crystal  space group  system  theory  mean density of states in a window of roughly ±0.2 eV centred on E_F [states/eV per atom]
rhombohedral In2 Te3  #166  -  LDA (VWN)+SOC  0.293
orthorhombic Mo2 W1  #69  (100) slab, film 7.8 angstroms in thickness  GGA-PBEsol  1.114